First-principles data

Crystal, Symmetry, Case, Functional, Result
Mg4N6Sr3Zn2, "C2/m, no. 12", -, HSE, computed Eg 2.5 eV
GaIn2O4, "Fd-3m, no. 227", -, r²SCAN+rVV10, enthalpy of formation -1.7 eV/atom
Co4LuZr, "F-43m, no. 216", -, "r²SCAN, quasi-harmonic to first order", "direction-averaged linear expansion coefficient αL(300 K) computed with the r2SCAN functional 9.8 10⁻⁶/K; mean linear CTE (300–1000 K, r2SCAN) 10.7 10⁻⁶/K; r2SCAN Grüneisen parameter γ at 300 K 1.78; isochoric temperature derivative of pressure at 300 K from r2SCAN 5.25 MPa/K"
B2Be2O5, "P2_1, no. 4", -, DD-r²SCANH, computed Eg 12.2 eV
α-CF4, C2/c, -, rev-vdW-DF2, ρ 2.18 g/cm3; E_hull (compound itself excluded from the hull) -1079 meV atom⁻¹
Be3Pd2Zr, "P6/mmm, no. 191", (0001) facet, r²SCAN+rVV10, specific surface energy 2.2 J m⁻²
Al3As4CuSiTe, "P1, no. 1", -, r²SCAN, volume per atom 23 Å3/atom
KSiB3, R-3m, -, HSE, computed minimum direct band gap 3.26 eV
HgIn2Te4, I-4, temperature: 300, "Boltzmann equation in PET-MAD, on a structure that the potential relaxed and DFT didn't", "proportion of lattice thermal conductivity due to interband phonon tunnelling at 300 K (Boltzmann transport, machine-learned interatomic potential) 2.35 %; four-phonon scattering fraction for heat-carrying phonons at 300 K (BTE, MLIP) 16.8 %; phonon mean free path at 50% cumulative lattice thermal conductivity at 300 K (BTE, machine-learning potential) 57.8 nm; lattice thermal conductivity κa at 300 K (Boltzmann transport, ML potential) 1.66 W/(m·K); κL along b at 300 K (BTE, MLIP) 1.66 W/(m·K); κL,c(300 K) from MLIP + phonon BTE 1.62 W/(m·K)"
C5Y4, "Pbam, no. 55", -, r²SCAN, enthalpy of formation -0.5 eV/atom
Ga8O12Se2W, "Pm, no. 6", -, HSE06 with spin-orbit coupling, Eg (HSE06+SOC) 1.67 eV; VBM spin splitting (HSE06) 525 meV; CBM spin splitting (HSE06) 220 meV; valley splitting at the valence band maximum (HSE06) 525 meV; difference between the minimum direct gap and the fundamental gap (HSE06+SOC) 0.04 eV
Ba2GaN2, I4/mmm, -, optB86b-vdW, volume per atom 22 Å3/atom